Calculated properties

We ran r²SCAN on La substituting for Y in YFeC in P42/mmc (1 in 8) and found that its density of states within about 0.4 eV of the Fermi level is 0.643 states/eV per atom, its spin polarisation near the Fermi level is -44.27 %, its net spin moment of the cell is 13.34 μB and its largest spin moment on one atom is 1.957 μB.

We ran WC on Bi3Ca5O12 in P-62m and found that its density of states within about 0.4 eV of the Fermi level is 0.153 states/eV per atom.

We ran PBEsol on P substituting for Sb in Cu3SbSe4 in I-42m (1 in 4) and found that its density of states within about 0.4 eV of the Fermi level is 0.347 states/eV per atom.

When the Al_Sn defect in Nb2ZrSnS8 in P3m1 (1/4 substitution) is calculated with r²SCAN+D3(BJ), the density of states within about 0.4 eV of the Fermi level is 0.410 states/eV per atom.

When F substituting for O in Y3O in R-3c (1 in 8) is calculated with LDA, the density of states within about 0.4 eV of the Fermi level is 1.107 states/eV per atom.

When the neutral V_Al defect in AlTiN2 in I-42d (simulation box of 32 atoms) is calculated with HSE06, the density of states within about 0.4 eV of the Fermi level is 0.311 states/eV per atom.

We ran r²SCAN on a neutral Co-on-Pt antisite (next to 4 Co, 4 Fe, 2 Ni and 2 Pt) in Fe3Co2Pt2Ni5 in Pmm2 (48-atom cell) and found that its density of states within about 0.4 eV of the Fermi level is 0.595 states/eV per atom, its spin polarisation near the Fermi level is -52.06 %, its net spin moment of the cell is 69.69 μB and its largest spin moment on one atom is 3.273 μB.

When Hf substituting for Y in YWO4 in C2/c (1 in 4) is calculated with r²SCAN, the density of states within about 0.4 eV of the Fermi level is 0.471 states/eV per atom.

We ran r²SCAN on the Na_Ta defect in anti-CdI2-type Ta2C (1/18 substitution) and found that its density of states within about 0.4 eV of the Fermi level is 0.330 states/eV per atom.

We ran rVV10 on Cu substituting for Ta in TaS2 in R-3m (1 in 8) and found that its density of states within about 0.4 eV of the Fermi level is 0.481 states/eV per atom.

When the O_N defect (site 1 of 3) in WNb3CN3 in P3m1 (1/12 substitution) is calculated with HSE06, the density of states within about 0.4 eV of the Fermi level is 0.064 states/eV per atom.

We ran r²SCAN+rVV10+SOC on Y4CuSn8 in Pmm2 (remark: doubtful) and found that its density of states within about 0.4 eV of the Fermi level is 0.344 states/eV per atom.

When NiRu2W in P4/mmm is calculated with HSE06, the density of states within about 0.4 eV of the Fermi level is 0.396 states/eV per atom.

We ran PBEsol on the Sc_Au defect in purple gold (Al2Au) (1/16 substitution) (remark: doubtful) and found that its density of states within about 0.4 eV of the Fermi level is 0.302 states/eV per atom.

We ran HSE06 on the Ba_Sr defect (8-fold site) in AlZn5Sr6 in Cmmm (8.33% Ba-doped) and found that its density of states within about 0.4 eV of the Fermi level is 0.612 states/eV per atom.

When a neutral Si vacancy (next to 1 Ge, 4 Si, 3 Ta and 2 Ti) in Ti2Ta2Ge3Si5 in C2 (24-atom cell) is calculated with WC, the density of states within about 0.4 eV of the Fermi level is 0.414 states/eV per atom.

When Bi2Sn6Pd in P31m is calculated with HSE06, the density of states within about 0.4 eV of the Fermi level is 0.384 states/eV per atom.

We ran r²SCAN+rVV10 on AuFeSc2 in P4/mmm and found that its density of states within about 0.4 eV of the Fermi level is 0.487 states/eV per atom.

When the neutral V_Ni defect in NiTi2ZrSi4 in Pm (simulation box of 32 atoms) is calculated with r²SCAN+rVV10, the density of states within about 0.4 eV of the Fermi level is 0.507 states/eV per atom.

When the As_O defect (next to 2 Cu) in CuBa2O3 in Immm (1/15 substitution) is calculated with r²SCAN, the density of states within about 0.4 eV of the Fermi level is 0.206 states/eV per atom.

We ran vdW-DF2 on the neutral V_Au defect (next to 1 Au, 12 Ni and 3 Sc) in Au3Ni8Sc in R3m (simulation box of 36 atoms) and found that its density of states within about 0.4 eV of the Fermi level is 1.133 states/eV per atom.

When the neutral H_i defect in InScTe2 in R3m (simulation box of 28 atoms) is calculated with HSE06, the density of states within about 0.4 eV of the Fermi level is 0.089 states/eV per atom.

When ZnCu2O3 in Pmmn is calculated with vdW-DF3-opt2, the density of states within about 0.4 eV of the Fermi level is 0.334 states/eV per atom.

When the Ag_Pt defect in PtTi2 in I4/mmm (1/9 substitution) is calculated with r²SCAN, the density of states within about 0.4 eV of the Fermi level is 0.646 states/eV per atom.